DFT results

monoclinic indium tantalate, temperature: 300, bands: hse06, carriers: holes, doping: 19 by AMSET (r2SCAN's bands fitted to HSE06's, with spin-orbit coupling) -> AMSET-predicted Seebeck coefficient α at nh = 10¹⁹ cm⁻³ and T = 300 K 439 μV K⁻¹, AMSET power factor S²σ at optimal hole doping at 300 K 18.6 μW/(cm K²), dimensionless figure of merit at 300 K, optimized over hole concentration, for an assumed phonon thermal conductivity 0.38